tetragonal Cs2MnCl4F2 (I4/mmm); r²SCAN+U+rVV10; density 3.51 g/cm³; energy above competing phases 31 meV/atom